DFT results

At the LDA level, trigonal dizirconium carbide (space group P-3m1, trigonal) shows an electronic DOS in a window of about ±0.4 eV centered on the Fermi energy of 0.845 states/eV per atom.
According to PBEsol, the (11-20) face of trigonal TlCdSbCl6 (space group P312, trigonal) (d_slab = 3.4 Å) has an E_vac − E_CBM of 4.25 eV.